Simulation summary

Formula & Space group & Theory & Cell volume per atom [A^3/atom] \\
\hline
AgCu2PSe4 & I-42m & GGA-PBEsol & 21.2 \\